Simulation summary

[r²SCAN] In substituting for Si at the TiSi(101)/Si(001) interface, areal density 1.69 × 10¹⁴ cm⁻² (remark: an idealized interface; this method failed its lab check): electron barrier = 0.46 eV, hole barrier = 0.32 eV
[r2SCAN+rVV10] I4/mmm ZrAl3(001) on P63/mmc Hf(0001): work of separation = 3.99 J/m², shortest distance across = 2.84 Å, contact potential = -0.39 eV
[r2SCAN+rVV10 with HSE06 band edges] YGe₃(001)/SrF₂(111) interface (remark: this method failed a lab check: a barrier's change between two metals on one substrate): electron barrier = 3.14 eV, hole barrier = 5.93 eV
[r2SCAN with hybrid band edges] film of AlSmO₃ on InGaAs₂ (remark: a learned potential made the glass; this method failed its lab check; 4f levels left out): electron barrier = 2.776 eV, hole barrier = 2.931 eV
[r2SCAN with HSE06 band edges] TaNi₂ contact on AlGaN₂(0001) (remark: this method failed its lab check): electron barrier = 1.13 eV, hole barrier = 3.06 eV
[r²SCAN] film of Si₀.₈Be₀.₂O₁.₈ on GaN (remark: a learned potential made the glass): insulator density = 2.295 g/cm³, insulator's optical permittivity = 2.217
[r2SCAN+rVV10] monolayer SnO on Td-WTe2: unrelaxed work of separation = 0.204 J/m², spacing = 3.728 Å, work function of the contact = 4.697 eV, change of vacuum level on adding the sheet = -0.022 eV
[r2SCAN+rVV10] LaLuO₃(100) covered by MgAl₂O₄(110): work of separation = 2.80 J/m², shortest distance across = 1.79 Å, interface dipole = 0.85 eV
[r2SCAN+rVV10 with HSE06 band edges] Fm-3m Na2O(111) on F-43m AlP(111)A: valence offset (film less substrate) = -2.84 eV, conduction offset (film less substrate) = -1.51 eV
[r²SCAN] As in place of Si at the interface of MoSi2(001) on Si(110), 1.59×10¹⁴ per cm² (remark: a nearly equal site gives another shift; an idealized interface; this method failed its lab check): shift of the electron barrier (doped less clean) = -0.35 eV
[r2SCAN+rVV10 with HSE06 band edges] cubic C(100) on SiO₂(001) (P4₁2₁2): valence offset (film less substrate) = 3.00 eV, conduction offset (film less substrate) = 0.74 eV
[r2SCAN with HSE06 band edges] ScPd₂Ga contact on 6H-SiC(0001) (remark: this method failed its lab check): electron barrier = 1.42 eV, hole barrier = 1.49 eV